DFT results

We ran r2SCAN meta-GGA on orthorhombic FeSb2 in Pnnm (initial space group Pnn2) and found that its energy relative to the Pnnm structure is 0.00 meV/atom. When monoclinic Al2SiO5 in C2/c is calculated with DFT (PBEsol), the energy relative to the Pnnm structure is 48.98 meV/atom. We ran SevenNet-l3i5 (machine-learned potential) on CoTe2 in P-3m1 (remark: doubtful: it includes the strain energy of another functional's geometry) and found that its energy relative to the Pnnm structure is -21.84 meV/atom. We ran DFT (PBE) on fluorite-type SrCl2 in Fm-3m (initially fluorite-type) (remark: doubtful: it includes the strain energy of another functional's geometry) and found that its energy relative to the Pnnm structure is -19.34 meV/atom. When hexagonal PtGe2 in P6/mmm is calculated with vdW-DF-cx (remark: doubtful: it includes the strain energy of another functional's geometry), the energy relative to the Pnnm structure is 581.1 meV/atom. When cubic InS in Fm-3m is calculated with WC (remark: doubtful: it includes the strain energy of another functional's geometry), the energy relative to the Pnnm structure is 79.38 meV/atom.